Simulation summary

compound; space group; system; theory; remark; formation energy [eV]
Ti2VMo5N4; Pmm2, #25; neutral Ti vacancy (site 1 of 2), supercell size: 24 atoms, reference: pure elements; LAK; doubtful: it includes the strain energy of another functional's geometry; 3.24